Computed values

formula  symmetry  system  theory  remark  result
MgLi  P-6m2  1 + 1 superlattice  LAK  -  DOS within ~0.4 eV of E_F 0.411 states/eV per atom
NiCoGeSi  Pm  2 + 2 superlattice  LDA  -  DOS within ~0.4 eV of E_F 0.460 states/eV per atom
Ba4BiSb  P4/mmm  2 + 2 superlattice  SCAN  -  DOS within ~0.4 eV of E_F 0.534 states/eV per atom
Mo2Ti2CN3  P3m1  -  LDA  doubtful  DOS within ~0.4 eV of E_F 0.648 states/eV per atom; largest atomic spin magnetic moment 0.000 Bohr magnetons
ZrGeSi  Fdd2  -  PBE  -  DOS within ~0.4 eV of E_F 0.344 states/eV per atom
NiPdCoFe  R3m  -  PBE  -  DOS within ~0.4 eV of E_F 1.218 states/eV per atom; spin polarisation of the electronic states near the Fermi level -66.40 %; largest atomic spin magnetic moment 2.764 Bohr magnetons
MoSiC2  P63mc  -  PBE  -  DOS within ~0.4 eV of E_F 0.451 states/eV per atom
Cu2Au  P-3m1  -  LDA  -  DOS within ~0.4 eV of E_F 0.296 states/eV per atom
InCu2Sb  Pmn21  -  PBEsol  -  DOS within ~0.4 eV of E_F 0.336 states/eV per atom
anti-rutile dititanium nitride  -  -  PW91  -  DOS within ~0.4 eV of E_F 0.528 states/eV per atom
MoWTiHfSi4  Pm  2 + 2 superlattice  PBEsol  -  DOS within ~0.4 eV of E_F 0.482 states/eV per atom
NiCoTe4  P-3m1  2 + 2 superlattice  r2SCAN  -  DOS within ~0.4 eV of E_F 0.497 states/eV per atom